PBEsol on HSE06 geometries run on GaN, Fe–P complex (FeGa–PN), charge 0, spin 5/2, about C3v symmetry, nucleus: Ga with 4 N at 1.94 to 1.96 Å, 3.22 Å from the atom with the most spin, mean of 6 alike (remark: the isotropic part lacks core polarization) finished: isotropic hf interaction constant a of ⁶⁹Ga = 11.7 MHz, b(⁶⁹Ga) (axial hf term, A∥ = a + 2b) = 1.16 MHz